Computed values

With r²SCAN+rVV10 shifted to the HSE06 gap, we obtain for ZnTe in P6422 a refractive index at long wavelengths of 3.19, an electronic permittivity of 10.2, a refractive index at 589 nm of 3.68, a birefringence at long wavelengths of 0.310, a birefringence at 589 nm of 0.360 and an onset of direct absorption at 1 per μm of 1.68 eV. In experiments on ZnTe (F-43m), the electronic permittivity is 7.28 (300 K). In experiments on ZnTe (zincblende, F-43m), the refractive index is 2.72 (at 2870 nm).
Calculations on KHgSbBr<sub>6</sub> in P312, no. 149 with r²SCAN+rVV10 shifted to the HSE06 gap yield a refractive index at long wavelengths of 2.09, an electronic permittivity of 4.35, a refractive index at 589 nm of 2.20, a birefringence at long wavelengths of 0.030, a birefringence at 589 nm of 0.040 and a Abbe number of 12.
Calculations on MgCoSn<sub>2</sub>V<sub>3</sub>(PO<sub>4</sub>)<sub>6</sub> in P1, no. 1 with r²SCAN+U shifted to the HSE06 gap yield a refractive index at long wavelengths of 1.87, an electronic permittivity of 3.51, a refractive index at 589 nm of 1.66, a birefringence at long wavelengths of 0.112, a birefringence at 589 nm of 0.278 and an onset of direct absorption at 1 per μm of 1.85 eV.
Calculations on PbMnH<sub>2</sub>Cl<sub>8</sub> in C2/m, no. 12 with r²SCAN+U+rVV10 shifted to the HSE06 gap yield a refractive index at long wavelengths of 2.08, an electronic permittivity of 4.33, a refractive index at 589 nm of 2.30, a birefringence at long wavelengths of 0.190, a birefringence at 589 nm of 0.263 and an onset of direct absorption at 1 per μm of 1.83 eV.
Calculations on monoclinic Cu<sub>2</sub>SiS<sub>3</sub> with r²SCAN shifted to the HSE06 gap yield a refractive index at long wavelengths of 2.67, an electronic permittivity of 7.15, a refractive index at 589 nm of 2.90, a birefringence at long wavelengths of 0.040, a birefringence at 589 nm of 0.113 and an onset of direct absorption at 1 per μm of 2.58 eV.
With r²SCAN shifted to the HSE06 gap, we obtain for MgMoO4·H2O in P-1 a refractive index at long wavelengths of 1.81, an electronic permittivity of 3.28, a refractive index at 589 nm of 1.85, a birefringence at long wavelengths of 0.034, a birefringence at 589 nm of 0.037 and a Abbe number of 33.
With r²SCAN+rVV10 shifted to the HSE06 gap, we obtain for C<sub>15</sub>H<sub>12</sub>FN<sub>3</sub>O<sub>2</sub> in P-1, no. 2 a refractive index at long wavelengths of 1.80, an electronic permittivity of 3.24, a refractive index at 589 nm of 1.87, a birefringence at long wavelengths of 0.368, a birefringence at 589 nm of 0.433 and a Abbe number of 15.
Calculations on Na<sub>2</sub>HgAuBr<sub>6</sub> in P1, no. 1 with r²SCAN+rVV10 shifted to the HSE06 gap yield a refractive index at long wavelengths of 2.14, an electronic permittivity of 4.57, a refractive index at 589 nm of 2.24, a birefringence at long wavelengths of 0.244, a birefringence at 589 nm of 0.282 and an onset of direct absorption at 1 per μm of 1.30 eV.
With r²SCAN shifted to the HSE06 gap, we obtain for HgAs<sub>2</sub>O<sub>6</sub> in P-31m, no. 162 a refractive index at long wavelengths of 2.00, an electronic permittivity of 4.01, a refractive index at 589 nm of 2.05, a birefringence at long wavelengths of 0.003, a birefringence at 589 nm of 0.002 and a Abbe number of 28.
Calculations on stephanite (Ag<sub>5</sub>SbS<sub>4</sub>) with r²SCAN shifted to the HSE06 gap yield a refractive index at long wavelengths of 2.86, an electronic permittivity of 8.16, a refractive index at 589 nm of 3.26, a birefringence at long wavelengths of 0.065, a birefringence at 589 nm of 0.017 and an onset of direct absorption at 1 per μm of 1.75 eV.
Calculations on Cs2PaBr2Cl4 in C2/m with r²SCAN+rVV10 shifted to the HSE06 gap yield a refractive index at long wavelengths of 1.71, an electronic permittivity of 2.93, a refractive index at 589 nm of 1.73, a birefringence at long wavelengths of 0.035, a birefringence at 589 nm of 0.039 and a Abbe number of 46.
With r²SCAN+U shifted to the HSE06 gap, we obtain for Sr<sub>3</sub>CrO<sub>5</sub> in I4/mcm, no. 140 a refractive index at long wavelengths of 1.91, an electronic permittivity of 3.65, a refractive index at 589 nm of 1.95, a birefringence at long wavelengths of 0.054, a birefringence at 589 nm of 0.067 and a Abbe number of 27.
With r²SCAN shifted to the HSE06 gap, we obtain for LaMoBO<sub>6</sub> in P2<sub>1</sub>/c, no. 14 a refractive index at long wavelengths of 2.01, an electronic permittivity of 4.02, a refractive index at 589 nm of 2.05, a birefringence at long wavelengths of 0.015, a birefringence at 589 nm of 0.016 and a Abbe number of 32.
Calculations on Ba<sub>3</sub>GeO<sub>5</sub> in R3m, no. 160 with r²SCAN shifted to the HSE06 gap yield a refractive index at long wavelengths of 1.81, an electronic permittivity of 3.27, a refractive index at 589 nm of 1.84, a birefringence at long wavelengths of 0.010, a birefringence at 589 nm of 0.010 and a Abbe number of 38. Measurements on Ba3GeO5 (tetragonal) find a refractive index of 1.91 (at 589 nm, greatest principal value).
Calculations on Cs<sub>3</sub>Ca<sub>2</sub>PuCl<sub>9</sub> in P-3m1, no. 164 with r²SCAN+rVV10 shifted to the HSE06 gap yield a refractive index at long wavelengths of 1.74, an electronic permittivity of 3.03, a refractive index at 589 nm of 1.72, a birefringence at long wavelengths of 0.010, a birefringence at 589 nm of 0.237 and an onset of direct absorption at 1 per μm of 1.76 eV.
Calculations on C<sub>13</sub>H<sub>8</sub>CuN<sub>4</sub>O<sub>6</sub> in P-1, no. 2 with r²SCAN+rVV10 shifted to the HSE06 gap yield a refractive index at long wavelengths of 2.04, an electronic permittivity of 4.18, a refractive index at 589 nm of 2.31, a birefringence at long wavelengths of 0.719, a birefringence at 589 nm of 1.006 and an onset of direct absorption at 1 per μm of 2.41 eV.
Calculations on Cs2KErF6 in I4/m with r²SCAN shifted to the HSE06 gap yield a refractive index at long wavelengths of 1.47, an electronic permittivity of 2.17, a refractive index at 589 nm of 1.48, a birefringence at long wavelengths of 0.001, a birefringence at 589 nm of 0.001 and a Abbe number of 90.
Calculations on CsYO2 in P63/mmc with r²SCAN shifted to the HSE06 gap yield a refractive index at long wavelengths of 1.91, an electronic permittivity of 3.65, a refractive index at 589 nm of 1.95, a birefringence at long wavelengths of 0.042, a birefringence at 589 nm of 0.041 and a Abbe number of 38.
With r²SCAN+U shifted to the HSE06 gap, we obtain for Fe<sub>2</sub>GaO<sub>4</sub> in C2/c, no. 15 a refractive index at long wavelengths of 2.33, an electronic permittivity of 5.45, a refractive index at 589 nm of 2.12, a birefringence at long wavelengths of 0.269, a birefringence at 589 nm of 0.263 and an onset of direct absorption at 1 per μm of 1.15 eV.
With r²SCAN shifted to the HSE06 gap, we obtain for Ra2CeAmO6 in Fm-3m a refractive index at long wavelengths of 2.11, an electronic permittivity of 4.45, a refractive index at 589 nm of 2.19, an onset of direct absorption at 1 per μm of 3.23 eV, a computed onset above band gap of 0.58 eV and an onset of direct absorption at 10 per μm of 3.76 eV.
With r²SCAN+U shifted to the HSE06 gap, we obtain for Rb<sub>2</sub>CaNiF<sub>6</sub> in Fm-3m, no. 225 a refractive index at long wavelengths of 1.49, an electronic permittivity of 2.22, a refractive index at 589 nm of 1.50, a Abbe number of 93, an onset of direct absorption at 1 per μm of 6.93 eV and a computed onset above band gap of 0.26 eV.
Calculations on YSc<sub>3</sub>(BO<sub>3</sub>)<sub>4</sub> in P-1, no. 2 with r²SCAN shifted to the HSE06 gap yield a refractive index at long wavelengths of 1.80, an electronic permittivity of 3.24, a refractive index at 589 nm of 1.82, a birefringence at long wavelengths of 0.065, a birefringence at 589 nm of 0.067 and a Abbe number of 54.
With r²SCAN shifted to the HSE06 gap+SOC, we obtain for LiBiW<sub>2</sub>O<sub>8</sub> in P2/c, no. 13 a refractive index at long wavelengths of 2.28, an electronic permittivity of 5.21, a refractive index at 589 nm of 2.39, a birefringence at long wavelengths of 0.148, a birefringence at 589 nm of 0.188 and a Abbe number of 15.
With r²SCAN shifted to the HSE06 gap, we obtain for Sr<sub>2</sub>PbV<sub>2</sub>O<sub>8</sub> in R3m, no. 160 a refractive index at long wavelengths of 2.10, an electronic permittivity of 4.41, a refractive index at 589 nm of 2.16, a birefringence at long wavelengths of 0.029, a birefringence at 589 nm of 0.029 and a Abbe number of 25.